DFT results

sodium metathioborate (P2_1/c, monoclinic), +2.25% (001) biaxial strain / HSE06@PBE / calculated Eg^dir: 3.229 eV